r2SCAN ΔSCF run on 4H-CSi, O interstitial defect paired with a P-for-C substitution, 4H polytype, charge -1, on the C site with 4 Si at 1.89 Å, atom: Si with 1 O at 1.65 Å, 3 C at 1.91 to 1.92 Å and 1 P at 2.19 Å, 1.6 Å from the defect (remark: such values missed their lab check; the frozen core may make Si's shifts 10 to 20% too large) finished: Si 2p core-level shift relative to the same site in the perfect crystal = -0.77 eV, Si 2p core-level shift with respect to the site-averaged pristine bulk value = -0.75 eV, Si 2p BE shift due to initial-state effects, relative to the same lattice site in the pristine bulk = -0.75 eV, final-state term of the Si 2p CLS (referenced to the equivalent site in the defect-free bulk) = -0.02 eV
HSE06 on r2SCAN geometries run on hexagonal Ge (P6_3/mmc), slip by [0001] on (10-10), interplanar spacing 2.31 Å at the slip plane (remark: not checked against measurements; the cell has little or no gap) finished: unstable stacking-fault energy, relaxed only along the normal = 1338 mJ/m²
r2SCAN+rVV10 run on SiOCH model surface of methylated a-SiO2 (2.8 Si-CH3/nm², 1.4 OH/nm²), reaction PH2(tBu) → C4H10P* + H* (by P-H scission, with the H going to the surface's O, opening one of the surface's Si-O bonds; PH2(tBu) = (tert-butyl)phosphine), 1.45 nm² supercell (remark: one patch of a glass that a learned potential made; the slab may have a lower form) finished: r(H–O) for the bond formed, product structure = 0.96 Å, r(P–Si) for the bond formed, product structure = 2.27 Å
r2SCAN-D4//ωB97X-D3(BJ) run on gaseous MoCl4(OiPr)⁻, triplet, anion of: tetrachloro(isopropoxo)molybdenum (remark: the singlet is spin-contaminated, so the true gap is probably about twice this) finished: ΔE_elec(singlet − triplet) = 0.38 eV
r2SCAN meta-GGA run on Mo (Im-3m), dissolved Na (remark: this method missed its lab check on differences between solutes) finished: equilibrium activation energy for diffusion by the vacancy mechanism, relative to its most stable site = 4.16 eV
PBEsol on rescaled r2SCAN geometries run on cubic W (Im-3m), Cl interstitial defect, p(HCl) = p(H2) = 1 bar, assuming no compound formation (remark: not checked against measurements) finished: log10 of the equilibrium concentration of dissolved Cl in atoms per host atom at 100 °C = -123.0, log10 of the equilibrium concentration of dissolved Cl in atoms per host atom at 400 °C = -70.4, log10 of the equilibrium concentration of dissolved Cl in atoms per host atom at 800 °C = -45.9
ωB97M-V/SMD//B3LYP-D4 with 12 explicit outer waters plus a DLPNO-CCSD(T) correction found without them run on acid–base equilibrium [Al(C6H5O2)(H2O)4]²⁺ ⇌ H⁺ + [Al(C6H4O2)(H2O)4]⁺ in aqueous medium, ligand, in any protonation state: catecholate (remark: the same calculation in ωB97M-V/SMD missed its lab check; the method's mean absolute error on like measurements is 1.9 log units) finished: −log Ka at 25 °C = 0.7
rev-vdW-DF2 run on subsurface interstitial O under the Ni-terminated δ-Ni2Si(100) surface, axes b < a < c, the most weakly bound atom of an adsorbed layer of 9.6 O atoms/nm² (5 per cell), with the others left on the surface, most stable site up to 2.15 Å deep (remark: a host atom moved far off its site; metastable, as a structure with a displaced host atom lies lower) finished: max. host atom displacement (combined effect of all O in the cell) = 1.02 Å, E_strain of the host lattice (whole cell, due to all O atoms) = 3.25 eV
r2SCAN meta-GGA run on Ta substituting for Al at the Σ5 (310)[001] symmetric tilt grain boundary in RuAl with the CsCl structure, substitutional at the most compressed Al site, one solute per 0.84 nm² (remark: not checked against measurements) finished: segregation energy relative to a substitutional site in bulk RuAl (negative = favorable segregation) = 1.20 eV
r2SCAN+rVV10 run on wurtzite AlN with Be on 4.17% of the cation sites and Sn on 4.17% of the cation sites, stress-free, one quasi-random Al44Be2Sn2N48 cell finished: crystal density = 3.505 g cm⁻³, effective polar phonon frequency perpendicular to c = 657 1/cm, effective polar phonon frequency along c = 608 1/cm
binary-encounter-Bethe (BEB) theory on Hartree-Fock orbitals with an ωB97M-V threshold run on gaseous SnH2(OMe), name: dihydrido(methoxo)tin (remark: not checked against measurements) finished: Maxwellian-averaged ionization rate coefficient at an electron temperature of 2 eV = 3.6e-16 m³/s, Maxwellian-averaged ionization rate coefficient at an electron temperature of 3 eV = 2.4e-15 m³/s, Maxwellian-averaged ionization rate coefficient at an electron temperature of 5 eV = 1.4e-14 m³/s, Maxwellian-averaged ionization rate coefficient at an electron temperature of 10 eV = 6.6e-14 m³/s
optB88-vdW on rev-vdW-DF2 geometries run on hydroxylated α-Al2O3(0001), with 15.3 bridging OH per nm², ordered monolayer of the aminosilane C10H17NSi (O-H* + R-SiMe2(NMe2) → O-SiMe2R* + HNMe2, R = phenyl) (remark: this kind of calculation missed its lab check; at one density or more, includes a rearrangement of the surface) finished: optimal packing density among 2.04, 2.56 and 3.41 (lowest energy per molecule) = 2.04 molecules/nm²